With DFT-PBEsol, we obtain for ordered Cs₀.₅Rb₀.₅LiSe [P4mm, no. 99] (remark: without LO-TO splitting) a highest optical phonon frequency at Γ of 353 cm-1.

With optB88-vdW, we obtain for B2 RuAl [Pm-3m] (+3% shear strain between [001] and [110]) (remark: without LO-TO splitting) a highest optical phonon frequency at Γ of 316 cm-1.